Simulation summary

formula & space group & functional & result \\
\hline
AlV4Se8 & F-43m & r2SCAN meta-GGA & volume 20.4 Å³ per atom \\
BiSnSe & Cm & r2SCAN+rVV10 & permittivity at 633 nm (ε1) 11; permittivity at 633 nm (ε2) 24 \\
F$_{6}$PbRa & #148 & r2SCAN meta-GGA & nearest neighbours (Pb–F) 2.08 Å; nearest neighbours (Ra–F) 2.87 Å \\
B$_{6}$FeLu$_{2}$ & #55 & r2SCAN meta-GGA & field gradient Vzz (Fe) 4.65 ×10²¹ V/m²; field gradient's asymmetry (Fe) 0.84 \\